Calculated properties

- perovskite CaTiO3, (110) film at +2% biaxial strain, space group Pna21, pseudocubic axes a ≤ b, single domain at 0 K and fixed strain: LDA (remark: the same calculation in r2SCAN+rVV10 missed its lab check; the cell is polar, so this may be a frozen ferroelectric's response; r2SCAN+rVV10 overestimates undoped CaTiO3's permittivity) out-of-plane dielectric constant between fields of ±1 MV/cm 138, out-of-plane ΔP at 1 MV/cm 12.17 μC cm⁻², energy stored per unit volume at a through-thickness field of 1 MV/cm 5.74 J/cm³